According to HSE06@PBE, ordered MoS$_{0.25}$Se$_{1.5}$Te$_{0.25}$ in Pm (+4.5% [010] uniaxial strain) has a theoretical bandgap energy of 1.02 eV.